{"compound": "a-In–Ga–Zn–O with cation ratio In:Ga:Zn = 5:1:6", "system": "O atom (bonded to 1 In and 2 Zn; 2.90 Å from the defect) at an O vacancy holding one H (charge +1; as H on metal; the missing O was bonded to 1 In, 1 Ga and 1 Zn; nearest metals Ga at 1.8 Å, Zn at 2.0 Å, In at 2.5 Å, Zn at 3.3 Å and In at 3.8 Å)", "method": "HSE06 on r2SCAN geometries", "remark": "such values missed their lab check; a learned potential made the glass", "¹⁷O quadrupolar coupling constant C_Q [MHz]": 3.46}
{"compound": "RuAl", "space_group": "Pm-3m", "system": "Ge migration by the vacancy mechanism, on Al's site, paired with a vacancy of Al", "method": "PBEsol on r2SCAN geometries", "remark": "not checked against measurements; a structure wasn't relaxed in its final electronic state; the vacancy wasn't relaxed in its final electronic state", "solute–vacancy binding energy (positive = attractive) [eV]": 0.08}